Calculated properties

CsCl-type rubidium chloride (-0.5% biaxial strain parallel to (110)) was studied in DFT-PBEsol, where its energy relative to the unstrained cell equals 0.248 meV/atom and its mean in-plane stress, positive in tension equals -0.200 GPa.
Pb2SSe in P4/mmm (-2.4% biaxial strain parallel to (110)) was studied in DFT (LDA), where its energy relative to the unstrained cell equals 18.01 meV/atom and its mean in-plane stress, positive in tension equals -4.807 GPa.